DFT results

| Compound | Space group | System | Functional | Remark | Result |
|---|---|---|---|---|---|
| AgCdAlTe3 | Cm, No. 8 | Co-on-Al substitution, 1 in 6 | ωB97X | doubtful | computed occupied-unoccupied gap 3.479 eV; total spin moment per cell 2 μB |
| InGa3As3Sb | Pm, No. 6 | - | M06-SX | doubtful | computed occupied-unoccupied gap 0.164 eV |
| fischesserite (Ag3AuSe2) | - | Bi-on-Se substitution, 12.5% Bi | HSE06 | - | computed occupied-unoccupied gap 0.000 eV |
| Hf2Co12Si7 | P-6, No. 174 | neutral Co vacancy (11-fold site), 42-atom cell | PBEsol | - | computed occupied-unoccupied gap 0.000 eV |
| YAgPd6O8 | Pm-3, No. 200 | N-on-O substitution, 1 in 16 | r2SCAN | doubtful: the moment doesn't fit the electron count, so bands are partly filled on this k-mesh | computed occupied-unoccupied gap 0.000 eV |
| Cu2MnSiSe4 | I-42m | neutral Cu vacancy, 32-atom cell | PBEsol | - | computed occupied-unoccupied gap 0.000 eV |
| Cu2ZnSnSSe3 | P1, No. 1 | - | HSE12 | - | computed occupied-unoccupied gap 1.316 eV |
| SbTe | P-3m1, No. 164 | Ga-on-Sb substitution (site 2 of 3), 5.56% Ga | HSE06+D3(BJ) | - | computed occupied-unoccupied gap 0.000 eV |